Calculated properties

RuCr₄ (space group I4/m, tetragonal), +2% biaxial strain in the (001) plane by DFT (PBEsol) → lowest Γ-point phonon frequency excluding acoustic modes (imaginary reported as negative) 141.4 1/cm
CsLaMo2O8 (space group P-3m1) by BEEF-vdW → lowest Γ-point phonon frequency excluding acoustic modes (imaginary reported as negative) 32.68 1/cm
Co₃VSi₄ (space group R3, rhombohedral) by DFT (PBEsol) → lowest Γ-point phonon frequency excluding acoustic modes (imaginary reported as negative) 149.5 1/cm
SnS (space group P6₃mc, hexagonal), on the lattice of SnSe by r2SCAN+rVV10 → lowest Γ-point phonon frequency excluding acoustic modes (imaginary reported as negative) 15.39 1/cm
MoNb₄Ta (space group Cmmm, orthorhombic), -1% uniaxial strain along [100] by DFT (PBEsol) → lowest Γ-point phonon frequency excluding acoustic modes (imaginary reported as negative) 114.7 1/cm
TiSiO₄ (space group I4̄, tetragonal) by MACE-MPA-0 (machine-learned potential) → lowest Γ-point phonon frequency excluding acoustic modes (imaginary reported as negative) 76.91 1/cm
AlCu₂BSe₄ (space group I4̄, tetragonal) by DFT (r2SCAN) → lowest Γ-point phonon frequency excluding acoustic modes (imaginary reported as negative) 69.25 1/cm, orientationally averaged electronic relative permittivity ε_r,∞ 7.835, mean long-wavelength refractive index 2.799
Ti₃HfC₂ (space group Pm, monoclinic) by PET-OMat-S (machine-learned potential) → lowest Γ-point phonon frequency excluding acoustic modes (imaginary reported as negative) 159.2 1/cm